Within r2SCAN on r2SCAN+rVV10 geometries, a free-standing (100) slab of polar orthorhombic (Pca21) ZrO2 with 6 cation layers (polar axis c, 1×2 cell, bare, doped with 1 Sn for Zr per 51 Å² cell, dopants in the second cation layer) (remark: not checked against measurements) is found to have a solution energy (taking up rutile SnO2 and giving off monoclinic ZrO2) of 0.205 eV per Sn and a change in vacuum-level discontinuity on dopant incorporation (surface near the dopants minus remote surface) of 0.19 eV.